## GeO4Si in Pc, #7
PBEsol results
theoretical minimum direct energy gap: 4.328 eV

## NaAuGe in Imm2, neutral Au vacancy, 24-atom cell, from the pure elements
PET-OMat-S (machine-learned potential) results
ΔE_f: 1.2 eV